crystal, case, functional, result
gaseous Si(iBu)F2, name: difluoro(isobutyl)silicon, ωB97X-D3(BJ), Hirshfeld charge on the Si atom 0.41 e; Hirshfeld charge on the isobutyl ligand 0.00 e; Hirshfeld charge on each F atom -0.20 e; Hirshfeld spin population on the Si atom 0.71; Hirshfeld spin population on the isobutyl ligand 0.17; Hirshfeld spin population on each F atom 0.06
gaseous SiH3(NC4H8), name: (pyrrolidino)silane, ωB97X-D3(BJ), Hirshfeld charge on the Si atom 0.34 e; Hirshfeld charge on each lone H on the central Si -0.09 e; Hirshfeld charge on the pyrrolidino ligand -0.08 e
gaseous Si(NMe2)2(OiPr), name: bis(dimethylamido)(isopropoxo)silicon, ωB97X-D3(BJ), Hirshfeld charge on the Si atom 0.34 e; least positive Hirshfeld charge on one dimethylamido ligand -0.11 e; most positive Hirshfeld charge on one dimethylamido ligand -0.08 e; Hirshfeld charge on the isopropoxo ligand -0.15 e; Hirshfeld spin population on the Si atom 0.66; lowest Hirshfeld spin population on one dimethylamido ligand 0.11
gaseous SiClBrI2⁻, "doublet, anion of: bromochlorodiiodosilane", ωB97X-D3(BJ), Hirshfeld charge on the Si atom 0.10 e; Hirshfeld charge on the Cl atom -0.21 e; Hirshfeld charge on the Br atom -0.22 e; Hirshfeld charge on each I atom -0.34 e; Hirshfeld spin population on the Si atom 0.36; Hirshfeld spin population on the Cl atom 0.04